Computed values

Ga1 Sb1 Sr2 Te5 (Cmc2<sub>1</sub>) / r2SCAN+rVV10 / nonpolar reference energy per atom above the polar state 122 meV/atom
BaRuO<sub>3</sub> (barium ruthenate) (P3m1) / DFT (r2SCAN) / nonpolar reference energy per atom above the polar state 219 meV/atom
GeS (P3m1) / r2SCAN+rVV10 / nonpolar reference energy per atom above the polar state 242 meV/atom
Ba2GeTe5 (Cm) / r2SCAN+rVV10 / nonpolar reference energy per atom above the polar state 78.2 meV/atom